DFT results

Formula & Symmetry & Method & Result \\
\hline
Ag$_{5}$In$_{2}$F$_{12}$ & C2/m, No. 12 & HSE06 & calculated VBM–CBM gap 1.68 eV \\
Ba$_{4}$Bi$_{3}$ScO$_{12}$ & Im-3m, No. 229 & r2SCAN & Re ε$_{r}$ at 633 nm wavelength 5.1; imaginary part of the dielectric function at 633 nm 2.3 \\
CaBi$_{2}$F$_{11}$ & Ibam, No. 72 & r2SCAN & L* 26; a* (CIELAB colour) -4; b* value -11; C* 12 \\
CaScAg$_{4}$ & Cmmm, No. 65 & r2SCAN & per-atom electron population of the occupied Sc(3d) states 1.9; centroid of the occupied Sc 3d PDOS (E$_{F}$ = 0) -1.56 eV; per-atom electron population of the occupied Ag(4d) states 9.8; centroid of the occupied Ag 4d PDOS (E$_{F}$ = 0) -4.98 eV \\